First-principles data

Within PBE+D3(BJ), Nb2Bi2TeSe7 [Pm, #6] (remark: doubtful: the cell and its end members may not have kept one structure) is found to have a mixing enthalpy with respect to Pmn21 BiNbTe4 and Pmn21 BiNbSe4 of 1.843 meV/atom.

Nb2Bi2Te3Se5 [Pm, #6] was studied in DFT (LDA) (remark: doubtful: it includes the strain energy of another functional's geometry), where its mixing enthalpy with respect to Pmn21 BiNbTe4 and Pmn21 BiNbSe4 equals 2.096 meV/atom.